Computed values

| formula | space group | method | result |
|---|---|---|---|
| HfZr<sub>6</sub>Bi<sub>2</sub> | P-62m | r2SCAN | V<sub>zz</sub> at the Hf nucleus 6.75 ×10²¹ V/m²; asymmetry parameter η of the Hf EFG tensor 0.00; unsigned quadrupole coupling constant (QCC) of Hf 550 MHz; highest Hf NQR frequency 118 MHz; V<sub>zz</sub> at the Bi nucleus 7.48 ×10²¹ V/m²; asymmetry parameter η of the Bi EFG tensor 0.00 |
| K<sub>3</sub>NaMo<sub>2</sub>O<sub>8</sub> | C2/c | r2SCAN | n(K 3p) per atom summed over filled states 6.0; band center ε_3p − E<sub>VBM</sub> of occupied K states -10.91 eV; n(Mo 4d) per atom summed over filled states 3.5; band center ε_4d − E<sub>VBM</sub> of occupied Mo states -3.04 eV; n(O 2p) per atom summed over filled states 4.9; band center ε_2p − E<sub>VBM</sub> of occupied O states -1.32 eV |
| Na<sub>2</sub>PbHgCl<sub>6</sub> | R3 | HSE06 | theoretical lowest direct bandgap 3.81 eV; theoretical band-gap energy (incl. SOC) 3.30 eV; theoretical minimum vertical band gap in the presence of SOC 3.67 eV |
| C<sub>16</sub>H<sub>22</sub>N<sub>2</sub>O<sub>5</sub> | P1 | r²SCAN+rVV10 | effective electron mass along a direction 9° from [010] 2.4 m₀; electron m* at 10° relative to the a axis 5.3 m₀ |
| Ba6Pb2NF | Fm-3m | r²SCAN+rVV10 | wavelength at the reflectance minimum 460 nm; reflectance R(λ<sub>dip</sub>) 37 % |
| La<sub>4</sub>Sb<sub>3</sub>N<sub>2</sub> | C2/m | r²SCAN+rVV10 | free-carrier plasma energy without interband screening 1.89 eV; lowest principal unscreened plasma frequency 1.14 eV; energy of the lowest plasmon mode 12.01 eV; solar absorptance at zero transmittance 68 %; VLT (10 nm film) 49 %; bandwidth of hyperbolic dispersion 0.18 eV |
| ScMg3Pt3 | Cmmm | r2SCAN | ε<sub>1</sub> at 633 nm -8.6; imaginary part of the dielectric constant at a wavelength of 633 nm 13 |
| C<sub>11</sub>H<sub>8</sub>BrN<sub>3</sub>O<sub>3</sub> | P2<sub>1</sub> | r²SCAN+rVV10 | energy separation ΔE to the next valence band 0.00 eV |
| Sc3Ni2 | R-3 | r2SCAN | interband ε<sub>2</sub> at 3 eV 14; interband ε<sub>2</sub> at 5 eV 5.7 |
| CsMoH<sub>2</sub>Br<sub>8</sub> | P-1 | r²SCAN+U+rVV10 | CBM effective mass 1.50 m₀ |
| F$_{7}$K$_{2}$RbZr | Cm | r2SCAN | mean Bader basin volume V<sub>Bader</sub> of Rb 26.4 Å³; mean Bader basin volume V<sub>Bader</sub> of K 19.6 Å³; mean Bader basin volume V<sub>Bader</sub> of Zr 9.8 Å³; mean Bader basin volume V<sub>Bader</sub> of F 16.4 Å³ |
| scandium pyrogermanate (Sc<sub>2</sub>Ge<sub>2</sub>O<sub>7</sub>) | Fd-3m | r2SCAN | bulk modulus B<sub>0</sub> 235 GPa |